With DFT-PBEsol, we obtain for the In_Sn defect (next to 2 S and 4 Se) in a sheet of Sn2GeSSe5 (In doping level: 16.7%) a thickness between the outermost atoms of 3.280 Å, a mean distance between the dopant and its 6 nearest neighbours of 2.698 Å and an areal strain based on area per atom of -0.493 %.

Calculations on a freestanding sheet of GeTiO3 (R-3) (thickness 1 layer) with r2SCAN+rVV10 yield a thickness between the outermost atoms of 4.083 Å and a unit-cell edge length a of 4.963 Å.